Simulation summary

Calculations on Cu2HgSnS2Se2 (P1) with DFT (LDA) (remark: doubtful: it includes the strain energy of another functional's geometry) yield an energy of formation of -0.3 eV/atom.

Calculations on MgY2F8 (#12) with vdW-DF-cx (remark: doubtful: it includes the strain energy of another functional's geometry) yield an energy of formation of -4.1 eV/atom.